amorphous InGaZnO4, O vacancy (charge +1; the missing O was bonded to 3 In and 1 Zn; nearest metals Zn at 1.8 Å, In at 2.0 Å, In at 2.3 Å, In at 2.5 Å and Ga at 3.6 Å) by LAK on r²SCAN geometries (remark: not checked against measurements; a learned potential made the glass; this form is never the stable one in HSE06) → overall ESR hyperfine broadening from In, Ga and H nuclei (standard deviation σ) 100.5 mT, RMS field spread σB of the whole In, Ga and H EPR hyperfine pattern about its center of gravity (largest single-nucleus contribution excluded) 25.4 mT, spin delocalization (participation ratio, fraction of the ~170-atom cell) 0.069